DFT results

crystal; space group; system; method; remark; result; lab value
tetragonal LaAg2GaS4; I-4; -; HSE12s; without LO-TO splitting; top zone-centre optical mode 348 1/cm; -
MnCo2Al; Fm-3m; +1.6% biaxial strain in the (001) plane, other dimensions held; HSE12s; doubtful; "E_strain 4.695 meV/atom; average in-plane normal stress (+ tensile, − compressive) 3.236 GPa"; -
V8Pd; I4/mmm; at 3 GPa; MEAM (force field); -; average volume per atom 13.8 A^3/atom; -
ScSeH; P-6m2; on the lattice of ScSH; HSE06; -; calculated E_g (direct) 1.310 eV; -
rhombohedral MgBi2Te4; R-3m; +2.4% [0001]/[1-100] shear strain; LDA (VWN); -; calculated band gap 0.61 eV; -
BeCd3TeSe3; R3m; -; MACE-MPA-0+D3(BJ) (machine-learned potential); -; bulk modulus 51 GPa; -
Zn7S2Se2Te3; R3m; -; r2SCAN; -; enthalpy of formation -0.71 eV atom⁻¹; -
tetragonal ZrGa2Al; I-4m2; -; SCAN; -; "mean density of states in a window of roughly ±0.2 eV centred on E_F 0.272 states/eV per atom; average Fermi velocity 7.579 10⁵ m/s"; -
tetragonal Cs2AsF5; I4mm; -; PBEsol; -; static dielectric constant ε_0 7.0; -
chalcopyrite CuGaTe2; -; uniaxially strained by +1% along [100]; HSE06; -; "calculated E_g (direct) 1.305 eV; E_strain 0.410 meV/atom; stress along the uniaxial loading direction (positive for tension) 0.479 GPa"; unstrained CuGaTe2 (chalcopyrite, I-42d): band gap 1.24 eV (direct)
rhombohedral MgZnSSe; R3m; -; r2SCAN; -; average volume per atom 22.8 A^3/atom; -
tetragonal BaScAl; I4/mmm; -; HSE06; doubtful: the average over energy may be far from the value at the Fermi level itself, and can even change the other way; mean density of states in a window of roughly ±0.2 eV centred on E_F 0.346 states/eV per atom; -
tetragonal Cr3MnSn2; P4mm; -; HSE03; without LO-TO splitting; top zone-centre optical mode 367 1/cm; -
trigonal Ca2YS3; P-3m1; uniaxially strained by +1.5% along [0001]; r2SCAN; -; "mean density of states in a window of roughly ±0.2 eV centred on E_F 0.217 states/eV per atom; E_strain 1.550 meV/atom; stress along the uniaxial loading direction (positive for tension) 1.505 GPa"; -
trigonal KHf2N3; P-3m1; -; LDA; doubtful: it includes the strain energy of another functional's geometry; enthalpy of formation -1.99 eV atom⁻¹; -
rhombohedral K2CaPbBr6; R3; -; PBEsol; -; static dielectric constant ε_0 8.9; -